| Compound | Space group | Functional | Calculated band gap (including any spin-orbit correction) minus the self-trapped electron level depth [eV] |
|---|---|---|---|
| Hf4As8O27 | P21 | derived from HSE06, and from the study of self-trapping (r2SCAN, with the carrier's self-interaction removed), with any spin-orbit correction | 1.52 |
| BiLiMoO6Sr | P2_1/m | derived from HSE06, and from the study of self-trapping (r2SCAN, with the carrier's self-interaction removed), with any spin-orbit correction | 1.52 |
| K2O12Sn2W3 | I2_13 | derived from HSE06, and from the study of self-trapping (r2SCAN, with the carrier's self-interaction removed), with any spin-orbit correction | 1.80 |